First-principles data

* Fe6Sn3Si2Ge [Immm]: PBEsol average distance between Si and its 8 nearest neighbours 2.539 Å
* orthorhombic Zr3Mn3Co3SiGe2 [Imm2]: r2SCAN average distance between Si and its 8 nearest neighbours 2.559 Å